wurtzite ZnO in P63mc, (V_Zn + S_O) complex, charge +1, spin 1/2, about C1 symmetry, nucleus: Zn with 3 O at 1.95 to 1.96 Å and 1 S at 2.42 Å, 2.42 Å from the atom with the most spin / DD-PBE0 on HSE06 geometries / zinc-67 nuclear quadrupole coupling constant (NQCC) 23.7 MHz / ∫(ρ↑ − ρ↓) dV over the atom's Voronoi cell 0.009 electrons